Formula & Symmetry & Case & Functional & Result \\
\hline
orthorhombic ScTaC$_{2}$ & Pmmn & -3% uniaxial strain along [100] & r2SCAN meta-GGA & maximum first-shell bond length around scandium 2.329 Å; mean transverse normal strain 0.608 % \\
triclinic Sc$_{2}$Si$_{4}$O$_{11}$ & P-1 & - & r2SCAN+D3(BJ) & maximum first-shell bond length around scandium 2.086 Å \\
Sc6S2OSe6 & Imm2 & -1.2% biaxial strain in the (001) plane & HSE06 hybrid DFT & maximum first-shell bond length around scandium 2.597 Å; strain component in the direction normal to (001) 1.570 % \\
orthorhombic HfSc$_{2}$PdCu$_{2}$Zn$_{3}$ & Amm2 & -0.75% biaxial strain in the (001) plane & r2SCAN meta-GGA & maximum first-shell bond length around scandium 3.375 Å; strain component in the direction normal to (001) 0.673 % \\
monoclinic Sc$_{2}$Bi$_{2}$Sb$_{2}$Te$_{9}$ & Cm & at 1 GPa & r2SCAN+D3(BJ) & maximum first-shell bond length around scandium 3.005 Å; change in cell volume -3.159 % \\
orthorhombic Y$_{2}$Ga$_{4}$ScAlN$_{8}$ & Amm2 & -2% uniaxial strain along [001] & HSE06 hybrid DFT & maximum first-shell bond length around scandium 2.099 Å \\